Calculated properties

1. As1 Au1 C2 Ti4 (space group P-6m2), +4.5% uniaxial strain along [11-20]: DFT (r2SCAN) mean transverse normal strain -1.359 %
2. Rb2TiBrCl5 (space group I4mm), +1.5% uniaxial strain along [110]: hybrid DFT (HSE06) mean transverse normal strain -0.501 %
3. Ge2Sb2Se5 (space group P-3m1), -1% uniaxial strain along [1-100]: rev-vdW-DF2 mean transverse normal strain 0.336 %
4. Cr1 Ni3 Pt4 (space group I4/mmm), -1.2% uniaxial strain along [001]: DFT-PBEsol mean transverse normal strain 0.412 %
5. Ta2W4Mo (space group R-3m), -2.4% uniaxial strain along [0001]: DFT (r2SCAN) mean transverse normal strain 0.805 %
6. Na2Sc2As2O (space group I4/mmm), +2.4% uniaxial strain along [001]: DFT (r2SCAN) mean transverse normal strain -0.189 %
7. ilmenite-type nickel titanium oxide, +2% uniaxial strain along [0001]: hybrid DFT (HSE06) mean transverse normal strain -0.446 %
8. Pt2 Rh1 Ru5 (space group P3m1), +2.25% uniaxial strain along [11-20]: DFT (r2SCAN) mean transverse normal strain -0.637 %
9. Cr1 N4 Ru1 V2 (space group P3m1), -1.2% uniaxial strain along [1-100]: DFT (r2SCAN) mean transverse normal strain 0.278 %
10. Co1 Ir1 Ru4 (space group P3m1), -2.4% uniaxial strain along [11-20]: DFT-PBEsol mean transverse normal strain 0.584 %
11. niobium(IV) telluride (NbTe2) (space group P-6m2), -1% uniaxial strain along [1-100]: r2SCAN+D3(BJ) mean transverse normal strain 0.225 %
12. ordered Ga0.4Al0.6P (space group R3m), +3.6% uniaxial strain along [11-20]: DFT (r2SCAN) mean transverse normal strain -0.855 %
13. Co1 F4 Rb2 (space group I4/mmm), -1% uniaxial strain along [110]: DFT (r2SCAN) mean transverse normal strain 0.263 %
14. CdI2-type hafnium(IV) selenide, +3% uniaxial strain along [0001]: HSE06+D3 mean transverse normal strain -0.057 %
15. hexagonal titanium diboride, +1.2% uniaxial strain along [11-20]: DFT (r2SCAN) mean transverse normal strain -0.156 %
16. Fe5 Ni1 Pt4 (space group P4/mmm), -0.75% uniaxial strain along [001]: DFT-PBEsol mean transverse normal strain 0.236 %
17. ordered Ni3Si0.5Ge0.5 (space group R-3m), +1% uniaxial strain along [0001]: DFT (r2SCAN) mean transverse normal strain -0.248 %
18. Co9 Fe2 Pd1 (space group P3m1), +1% uniaxial strain along [0001]: DFT-PBEsol mean transverse normal strain -0.222 %
19. TiRh (space group P4/mmm), +3% uniaxial strain along [001]: DFT (r2SCAN) mean transverse normal strain -1.028 %
20. HfSiO4 (space group I41/amd), -0.75% uniaxial strain along [110]: DFT (r2SCAN) mean transverse normal strain 0.272 %
21. chromium mononitride (CrN) (space group P6_3/mmc), -3% uniaxial strain along [1-100]: DFT (r2SCAN) mean transverse normal strain 0.650 %
22. 3R-tantalum(IV) sulfide, -0.5% uniaxial strain along [1-100]: r2SCAN+D3(BJ) mean transverse normal strain 0.106 %
23. Hg2 Mg3 S1 Te4 (space group R3m), +1% uniaxial strain along [1-100]: hybrid DFT (HSE06) mean transverse normal strain -0.324 %
24. C3 Ge1 Si3 Sn1 (space group P3m1), -2% uniaxial strain along [0001]: DFT (r2SCAN) mean transverse normal strain 0.355 %
25. In5 Pd1 Y3 (space group P-62m), -0.75% uniaxial strain along [1-100]: DFT (r2SCAN) mean transverse normal strain 0.214 %
26. Mn2CrGeS6 (space group R3), +1.5% uniaxial strain along [0001]: DFT-PBEsol mean transverse normal strain -0.433 %
27. Ca4 O6 Ru1 (space group R-3c), -1.6% uniaxial strain along [0001]: DFT (r2SCAN) mean transverse normal strain 0.470 %
28. In2 Se6 Zn3 (space group R3), +1.5% uniaxial strain along [11-20]: hybrid DFT (HSE06) mean transverse normal strain -0.421 %
29. Be1 Ge1 Li1 Na1 Se4 (space group I-4), -1% uniaxial strain along [001]: hybrid DFT (HSE06) mean transverse normal strain 0.340 %
30. B1 Li1 Se2 (space group I-42d), -1% uniaxial strain along [001]: hybrid DFT (HSE06) mean transverse normal strain 0.367 %
31. Fe2 Pb3 Rh8 Sn1 Zn2 (space group I4/mmm), -1.6% uniaxial strain along [001]: DFT-PBEsol mean transverse normal strain 0.703 %
32. Cr1 Ta3 Zr2 (space group R-3m), -1.2% uniaxial strain along [1-100]: DFT (r2SCAN) mean transverse normal strain 0.432 %